First-principles data

HSE06-D3(BJ)//r²SCAN+rVV10 gives the etch step (*O)2Si(OH)2 + HF(g) → (*O)SiF(OH)2 + *OH (HF breaking the Si-O back bond; once the site has reacted with 1 H2O) on OH-functionalized amorphous SiO₂ at 4.1 OH/nm² (reacting Si initially has O nearest neighbors at 1.61, 1.63, 1.63 and 1.63 Å and loses its bond to the one at 1.63 Å, 1.45 nm² cell) (remark: one patch of a glass that a learned potential made; one site of one small amorphous model; the surface is metastable, as it has a lower form) a calculated gap of the thin slab with its surface states (before the step) of 7.39 eV, a highest occupied level of the slab (before the step, relative to vacuum) of -9.02 eV, a lowest unoccupied level of the slab (before the step, relative to vacuum) of -1.63 eV and a calculated gap of the thin slab with its surface states (with the products adsorbed) of 7.47 eV. HSE06-D3(BJ)//r²SCAN+rVV10 gives the etch step (*Si)2(*SiF)Si• + XeF2(g) → (*Si)2(*SiF)SiF + XeF(g) (the dangling bond taking F from XeF2) on Si(100)-(2×1), with one F on each dimer atom (1.18 nm² cell) (remark: its k-points omit Γ, so the gap may be too wide) a calculated gap of the thin slab with its surface states (before the step) of 1.44 eV, a highest occupied level of the slab (before the step, relative to vacuum) of -6.73 eV, a lowest unoccupied level of the slab (before the step, relative to vacuum) of -5.29 eV, a calculated gap of the thin slab with its surface states (after the step, with any gaseous product gone) of 1.88 eV, a highest occupied level of the slab (after the step, with any gaseous product gone, relative to vacuum) of -7.14 eV and a lowest unoccupied level of the slab (after the step, with any gaseous product gone, relative to vacuum) of -5.26 eV. HSE06-D3(BJ)//r²SCAN+rVV10 predicts that the etch step *Si + *NH2 + HCl(g) → *Si-Cl + NH3(g) (HCl turning NH2 into NH3; once the site has reacted with 2 HCl) on pristine (0001) facet of β-phase Si₃N₄ (lateral cell size: 1.50 nm²) (remark: the surface is metastable, as it has a lower form) has a calculated gap of the thin slab with its surface states (before the step) of 3.48 eV, a highest occupied level of the slab (before the step, relative to vacuum) of -6.61 eV, a lowest unoccupied level of the slab (before the step, relative to vacuum) of -3.12 eV, a calculated gap of the thin slab with its surface states (at the transition state) of 2.37 eV, a calculated gap of the thin slab with its surface states (after the step, with any gaseous product gone) of 3.17 eV and a highest occupied level of the slab (after the step, with any gaseous product gone, relative to vacuum) of -6.99 eV. HSE06-D3(BJ)//r²SCAN+rVV10 predicts that the etch step (*Ge)(*GeH)(*Si)Si(OH) + HF(g) + H2O(g) → (*Ge)(*GeH)(*Si)SiF + H2O(g) + H2O(g) (HF replacing OH, with H2O as the proton's relay) on Si0.5Ge0.5(100), with OH on each dimer's Si and H on its Ge, on alternate sides of the row (at the Si that starts bonded to O at 1.66, Si at 2.36, Ge at 2.40 and Ge at 2.47 Å, whose 1.66 Å bond breaks, 1.22 nm² cell) (remark: its k-points omit Γ, so the gap may be too wide; one random arrangement of the alloy) has a calculated gap of the thin slab with its surface states (before the step) of 1.89 eV, a highest occupied level of the slab (before the step, relative to vacuum) of -4.99 eV, a lowest unoccupied level of the slab (before the step, relative to vacuum) of -3.10 eV, a calculated gap of the thin slab with its surface states (after the step, with any gaseous product gone) of 1.89 eV, a highest occupied level of the slab (after the step, with any gaseous product gone, relative to vacuum) of -5.16 eV and a lowest unoccupied level of the slab (after the step, with any gaseous product gone, relative to vacuum) of -3.28 eV.